DFT results

## 2H-WSe2 [P63/mmc], Cl on Se's site next to N on Se's site, 2H polytype, at the measured lattice, charge 0
r2SCAN results
remark: such values missed their lab check, which had only other elements
initial-state W 4f core-level shift (CLS) in binding energy vs. pristine bulk, mean over 3 atoms 1.8 Å from the defect centre: 0.36 eV
initial-state Se 3d core-level shift (CLS) in binding energy vs. pristine bulk, mean over 6 atoms 3.5 Å from the defect centre: 0.01 eV
initial-state Se 3d core-level shift (CLS) in binding energy vs. pristine bulk, mean over 4 atoms 3.8 Å from the defect centre: 0.04 eV
initial-state Se 3d core-level shift (CLS) in binding energy vs. pristine bulk, mean over 2 atoms 3.9 Å from the defect centre: 0.04 eV

## tungstenite (S2W) [P6_3/mmc], C–C complex (C_{S}–C_{S}), 2H polytype, experimental lattice constants, charge state 0
r2SCAN results
remark: such values missed their lab check, which had only other elements
initial-state W 4f core-level shift (CLS) in binding energy vs. pristine bulk, mean over 3 atoms 1.8 Å from the defect centre: -0.45 eV
initial-state S 2p core-level shift (CLS) in binding energy vs. pristine bulk, mean over 11 atoms 3.5 Å from the defect centre: -0.17 eV